When a Mo atom (in Cl3HMoO; bonded to O and 3 Cl, and to 2 O of the surface) of the adsorbed product of the step O-MoCl4* + H2O → O-MoCl3(OH)* + HCl (earlier: MoCl5 binds at O-H and loses Cl as HCl) on OH-terminated m-HfO₂(1̄11) (terminal OH: 2.3 nm⁻², bridging OH: 2.3 nm⁻²) (coverage 0.76 per nm²) is calculated with PBEsol ΔSCF on r2SCAN+rVV10 geometries (remark: not checked against measurements; the product may have lower forms; about the mean of a spin-split line; functionals disagree widely; less sure for a transition metal in a compound), the Mo 3d5/2 XPS binding-energy shift relative to Mo bonded to 6 C in gas-phase molybdenum hexacarbonyl is 1.67 eV.